DFT results

Task: estimate the PBEsol result for an yttrium-for-zirconium substitution (Y_Zr) in rock salt NZr (remark: not checked against measurements).
Answer: triply degenerate eigenvalue of the elastic dipole tensor (> 0 for dilatation of the crystal) 6.5 eV

Q: What does r2SCAN on HSE06 geometries give for Fe on Si's site in alpha-quartz SiO2 [P3221] (charge 0, spin 2, about C2 symmetry, nucleus: Fe with 4 O at 1.74 to 1.76 Å, part of the defect and with the most spin)?
A: The local spin population from Voronoi analysis is 3.314 electrons.

Task: estimate the harmonic transition-state theory on r2SCAN+rVV10//rev-vdW-DF2 result for formation of cyclo[C(CH2CH3)CH2CH2CHCH]* and H* from cyclo[C(CH2CH3)CH2CH2CH2CH]* on the NiAl(110) facet with Al/Ni termination (remark: the same calculation in rev-vdW-DF2 missed its lab check on barriers).
Answer: log10 k_fwd (s⁻¹) at 200 °C 2.7, log10 k_fwd (s⁻¹) at 300 °C 4.5, log10 k_fwd (s⁻¹) at 400 °C 5.8, log10 of the reverse rate coefficient in s⁻¹ per surface site at 300 °C, for unit coverages of the reacting species 8.2 and log₁₀ of the surface reaction probability per collision from the gas phase at 300 °C -6.0

Task: estimate the r2SCAN+rVV10 result for a Pca2_1 ZrO2 (101) slab in vacuum (8 cation layers) (polar c axis, OH⁻ groups added to the positive face and H⁺ ions to the negative face, 2 of each per 37 Å² surface cell) (remark: the same calculation in HSE06 missed its lab check; it may have no barrier to the lower form; sensitive to the arrangement of H; only metastable; the k-mesh can miss a band edge).
Answer: ionisation energy from the bulk band edge (polarisation's positive face) 5.68 eV and ionization energy from the bulk VBM at the negative polar surface 5.44 eV

Q: What does r2SCAN+rVV10 give for the polar Pca2₁ phase of HfO2 with 6.25 cat.% Sc and compensating vacancies on 1.56% of O sites ((111) layer biaxially strained by -2%, one Hf30Sc2O63 quasirandom cell, no configurational averaging)?
A: The effective coordination number of Sc is 6.3, the mean bond distance of Sc to its bonded neighbours is 2.121 angstrom, the effective coordination number of Hf is 6.7, the mean bond distance of Hf to its bonded neighbours is 2.114 angstrom, the effective coordination number of O is 3.4 and the mean bond distance of O to its bonded neighbours is 2.113 angstrom.

Task: estimate the ωB97M-V//ωB97X-D3(BJ) result for the gas-phase reaction MoOCl4 + Si(OOH)(OSiH3)3 → MoO(OOSi(OSiH3)3)Cl3 + HCl (second reactant: a molecular model of a hydroperoxide; surface modeled: silica) (remark: not checked against measurements; the new group bends back onto the metal, which a surface may not allow).
Answer: reaction enthalpy ΔHr (298 K) -35.8 kJ/mol, molar Gibbs energy change on reaction at 100 °C and a pressure of 1 bar -9.4 kJ/mol, molar Gibbs energy change on reaction at 200 °C and a pressure of 1 bar -2.7 kJ/mol, molar Gibbs energy change on reaction at 300 °C and a pressure of 1 bar 3.9 kJ/mol and molar Gibbs energy change on reaction at 400 °C and a pressure of 1 bar 10.3 kJ/mol

Q: What does ωB97M-V//ωB97X-D3(BJ) give for an intermediate in the gas-phase ligand-exchange reaction MoF6 + BCl3 → MoClF5 + BCl2F (spin multiplicity 1, containing both the breaking and the forming bonds) (remark: not checked against measurements)?
A: The ΔH_298 with respect to the isolated reactants is 39.1 kJ/mol.

Q: What does HSE06 give for an oxygen-for-nitrogen substitution (O_N) in cubic BN (μ_tot(q = +1) = 0 μB, μ_tot(q = 0) = 1 μB) (remark: one charge is never the lowest (negative U); from an extrapolated curve; such values missed their lab check)?
A: The E_rel (q = 0, from the q = +1 geometry) is 0.89 eV and the Huang–Rhys factor S for relaxation in charge state 0 from the geometry of charge state +1 is 13.